## (1 1 -2 12)[1-100] STGB in hcp Ru
LAK + Landauer transport results
remark: the same calculation in r2SCAN missed its lab check
specific resistance: 0.682 fΩ m²
mean electron reflection probability: 54.2 %
Landauer conductance per area: 0.7947 ×10¹⁵ S/m²

## fcc Cu(111) / D513 Cu2Al3(11-20) junction, sequence from the lowest layer up, 20:3 near-coincidence of surface cells, strains within 1.6%, 13° rotation between one crystal's close-packed rows and the next's
r2SCAN + Landauer transport results
remark: this method missed its lab check on sharp joins of pure metals; an idealized interface
specific resistance: 1.10 fΩ m²
mean electron reflection probability (incident from the lower Cu): 63.1 %
mean electron reflection probability (incident from the upper Cu2Al3): 27.4 %
Landauer conductance per area: 0.4125 ×10¹⁵ S/m²

## the fcc Ir(111) / 4 atomic planes of hcp Re(0001) / fcc Ir(111) junction, listed from the bottom up, strained by up to 1%, close-packed rows parallel, the two leads aligned
r2SCAN + Landauer transport results
remark: this method missed its lab check on sharp joins of pure metals; an idealized interface
specific resistance: 1.03 fΩ m²
mean electron reflection probability: 65.7 %
Landauer conductance per area: 0.6376 ×10¹⁵ S/m²

## Ti-terminated NaCl-type TiN(111)/fcc Al(111) heterostructure, layers bottom-up, max. strain 3%, close-packed directions parallel
r2SCAN + Landauer transport results
remark: this method missed its lab check on sharp joins of pure metals; an idealized interface
specific resistance: 2.51 fΩ m²
mean electron reflection probability (incident from the lower TiN): 76.7 %
mean electron reflection probability (incident from the upper Al): 76.5 %
Landauer conductance per area: 0.3053 ×10¹⁵ S/m²